DFT results

Calculations on the (0 1 0) beta-HNSr surface (d_slab = 9.7 Å) with HSEsol yield a theoretical minimum vertical band gap of 1.897 eV. Calculations on the (1 1 0) BaCaZn surface [P4/nmm] (d_slab = 8.1 Å) with DFT (r2SCAN) yield an average nearest-neighbor distance ⟨dNN⟩ of 3.202 Å, a distance between the top and bottom atomic planes of the slab of 6.121 Å and a min. internuclear distance of 2.979 Å. Calculations on Br substituting for O (Br_O) (site 5 of 5) in BaIrO₃ (barium iridate) [C2/c] (1-in-18 replacement) with hybrid DFT (HSE06) yield a D(E) averaged from about 0.4 eV below to about 0.4 eV above EF of 0.365 states/eV per atom. Calculations on the (1 0 0) Al₃AsSb₂ surface [I4̄m2] (d_slab = 10.6 Å) with r²SCAN+rVV10 yield an EA of 4.36 eV. Calculations on AgCuGa2Se2Te2 [C2] with DFT (LDA) yield a theoretical energy gap between occupied and unoccupied states of 0.054 eV. With hybrid DFT (HSE06), we obtain for the (0 1 0) As₃GaIn₃N surface [Cm] (d_slab = 6.0 Å) an ionization energy of 5.42 eV. With DFT-PBEsol, we obtain for Na substituting for Nb (Na_Nb) in NbRh [P4/mmm] (1-in-16 replacement) (remark: doubtful) a ΔE_sub of 2.51 eV. Calculations on a neutral Si-on-Pd antisite (3-fold site) in Ru3PtPd2Si3 [Pm] (36-atom cell, from the pure elements) with r²SCAN+SOC (remark: doubtful: it includes the strain energy of another functional's geometry) yield an energy of formation of -0.13 eV.